Computed values

Within r2SCAN+rVV10, C16H8F2N2O2 (P2_1/c, monoclinic) is found to have a Vzz at the O nucleus of -15.6 ×10²¹ V/m², an oxygen electric field gradient (EFG) asymmetry parameter of 0.05, an absolute value of the nuclear quadrupole coupling constant of oxygen of 9.66 MHz, an O NQR frequency ν_NQR (highest line) of 2.90 MHz, a Vzz at the N nucleus of -7.11 ×10²¹ V/m² and a nitrogen electric field gradient (EFG) asymmetry parameter of 0.39. Within r2SCAN+rVV10, LiH2Cl (Amm2, orthorhombic) is found to have a Vzz at the Li nucleus of 0.21 ×10²¹ V/m², a lithium electric field gradient (EFG) asymmetry parameter of 0.08, an absolute value of the nuclear quadrupole coupling constant of lithium of 0.206 MHz, a Li NQR frequency ν_NQR (highest line) of 0.103 MHz, a Vzz at the H nucleus of 3.12 ×10²¹ V/m² and a hydrogen electric field gradient (EFG) asymmetry parameter of 0.05. CaSO4 (I4_1/amd, tetragonal) was studied in DFT-r2SCAN, where its Vzz at the Ca nucleus equals -1.74 ×10²¹ V/m², its calcium electric field gradient (EFG) asymmetry parameter equals 0.00, its absolute value of the nuclear quadrupole coupling constant of calcium equals 1.71 MHz, its Ca NQR frequency ν_NQR (highest line) equals 0.367 MHz, its Vzz at the S nucleus equals 0.007 ×10²¹ V/m² and its sulfur electric field gradient (EFG) asymmetry parameter equals 0.00. ordered Cd0.2Zn0.8Se (R3m, rhombohedral) was studied in DFT-r2SCAN, where its Vzz at the Cd nucleus equals -0.64 ×10²¹ V/m² and its cadmium electric field gradient (EFG) asymmetry parameter equals 0.00. ScHfCu6 (Pmm2, orthorhombic) was studied in DFT-r2SCAN, where its Vzz at the Sc nucleus equals 1.56 ×10²¹ V/m², its scandium electric field gradient (EFG) asymmetry parameter equals 0.22, its absolute value of the nuclear quadrupole coupling constant of scandium equals 8.29 MHz, its Sc NQR frequency ν_NQR (highest line) equals 1.77 MHz, its Vzz at the Hf nucleus equals 9.85 ×10²¹ V/m² and its hafnium electric field gradient (EFG) asymmetry parameter equals 0.57. NpMo2O6 (P4_2/mnm, tetragonal) was studied in r2SCAN+U, where its Vzz at the Mo nucleus equals -5.80 ×10²¹ V/m², its molybdenum electric field gradient (EFG) asymmetry parameter equals 0.85, its absolute value of the nuclear quadrupole coupling constant of molybdenum equals 3.08 MHz and its Mo NQR frequency ν_NQR (highest line) equals 0.836 MHz. NaB13C2 (Imma, orthorhombic) was studied in DFT-r2SCAN, where its Vzz at the Na nucleus equals -0.77 ×10²¹ V/m², its sodium electric field gradient (EFG) asymmetry parameter equals 0.44, its absolute value of the nuclear quadrupole coupling constant of sodium equals 1.95 MHz, its Na NQR frequency ν_NQR (highest line) equals 1.01 MHz, its Vzz at the C nucleus equals -1.68 ×10²¹ V/m² and its carbon electric field gradient (EFG) asymmetry parameter equals 0.24. MgAg6Ga8 (R-3, rhombohedral) was studied in DFT-r2SCAN, where its Vzz at the Mg nucleus equals 2.50 ×10²¹ V/m², its magnesium electric field gradient (EFG) asymmetry parameter equals 0.00, its absolute value of the nuclear quadrupole coupling constant of magnesium equals 12.0 MHz, its Mg NQR frequency ν_NQR (highest line) equals 3.61 MHz, its Vzz at the Ag nucleus equals -2.83 ×10²¹ V/m² and its silver electric field gradient (EFG) asymmetry parameter equals 0.90. Within DFT-r2SCAN, CuAlSnS4 (Imma, orthorhombic) is found to have a Vzz at the Cu nucleus of 0.26 ×10²¹ V/m², a copper electric field gradient (EFG) asymmetry parameter of 0.98, an absolute value of the nuclear quadrupole coupling constant of copper of 1.36 MHz, a Cu NQR frequency ν_NQR (highest line) of 0.782 MHz, a Vzz at the Al nucleus of 0.23 ×10²¹ V/m² and an aluminum electric field gradient (EFG) asymmetry parameter of 0.73. Within DFT-r2SCAN, Fr2LiMnH6 (P-3m1, trigonal) is found to have a Vzz at the Fr nucleus of 15.0 ×10²¹ V/m², a francium electric field gradient (EFG) asymmetry parameter of 0.00, a Vzz at the Li nucleus of -0.33 ×10²¹ V/m², a lithium electric field gradient (EFG) asymmetry parameter of 0.00, an absolute value of the nuclear quadrupole coupling constant of lithium of 0.321 MHz and a Li NQR frequency ν_NQR (highest line) of 0.161 MHz. Ca4Ag2ZnGa (R-3m, rhombohedral) was studied in DFT-r2SCAN, where its Vzz at the Ga nucleus equals 0.72 ×10²¹ V/m², its gallium electric field gradient (EFG) asymmetry parameter equals 0.00, its absolute value of the nuclear quadrupole coupling constant of gallium equals 2.99 MHz and its Ga NQR frequency ν_NQR (highest line) equals 1.49 MHz. Within DFT-r2SCAN, zircon-type SmVO4 is found to have a Vzz at the V nucleus of -4.19 ×10²¹ V/m², a vanadium electric field gradient (EFG) asymmetry parameter of 0.00, an absolute value of the nuclear quadrupole coupling constant of vanadium of 5.27 MHz, a V NQR frequency ν_NQR (highest line) of 1.13 MHz, a Vzz at the O nucleus of 1.95 ×10²¹ V/m² and an oxygen electric field gradient (EFG) asymmetry parameter of 0.62. Within r2SCAN+rVV10, Na2TlLaI6 (R3, rhombohedral) is found to have a Vzz at the Tl nucleus of 3.42 ×10²¹ V/m², a thallium electric field gradient (EFG) asymmetry parameter of 0.00, a Vzz at the La nucleus of 0.047 ×10²¹ V/m², a lanthanum electric field gradient (EFG) asymmetry parameter of 0.00, an absolute value of the nuclear quadrupole coupling constant of lanthanum of 0.233 MHz and a La NQR frequency ν_NQR (highest line) of 0.050 MHz. SrPd2Al2 (P4/nmm, tetragonal) was studied in DFT-r2SCAN, where its Vzz at the Sr nucleus equals 1.11 ×10²¹ V/m², its strontium electric field gradient (EFG) asymmetry parameter equals 0.00, its absolute value of the nuclear quadrupole coupling constant of strontium equals 8.15 MHz and its Sr NQR frequency ν_NQR (highest line) equals 1.36 MHz. Within DFT-r2SCAN, Ti3Ni2IrGa3 (P-62m, hexagonal) is found to have a Vzz at the Ti nucleus of 0.99 ×10²¹ V/m², a titanium electric field gradient (EFG) asymmetry parameter of 0.50, an absolute value of the nuclear quadrupole coupling constant of titanium of 5.91 MHz, a Ti NQR frequency ν_NQR (highest line) of 1.23 MHz, a Vzz at the Ni nucleus of 3.68 ×10²¹ V/m² and a nickel electric field gradient (EFG) asymmetry parameter of 0.00. Within r2SCAN+U, NiMn3Sn2(PO4)6 (P1, triclinic) is found to have a Vzz at the Ni nucleus of -2.00 ×10²¹ V/m², a nickel electric field gradient (EFG) asymmetry parameter of 0.66, an absolute value of the nuclear quadrupole coupling constant of nickel of 7.84 MHz and a Ni NQR frequency ν_NQR (highest line) of 4.20 MHz.